* Nb8Pd, (001) slab, slab thickness ca. 14 Å, Miller indices {110} referred to the underlying cubic lattice: HSE06 electronic DOS in a window of about ±0.2 eV centered on the Fermi energy 0.849 states/eV per atom
* V7Mo2 (C2/m), (100) surface, 17.9 Å film: r2SCAN+D3(BJ)-ATM electronic DOS in a window of about ±0.2 eV centered on the Fermi energy 1.237 states/eV per atom
* Sc2Cu2In (No. 127): HISS electronic DOS in a window of about ±0.2 eV centered on the Fermi energy 0.577 states/eV per atom
* TiCr3Te8 (No. 166), 2D sheet, number of layers: 1: rev-vdW-DF2 electronic DOS in a window of about ±0.2 eV centered on the Fermi energy 0.488 states/eV per atom, degree of spin polarisation around EF 51.03 %, largest on-site spin moment 2.662 μ_B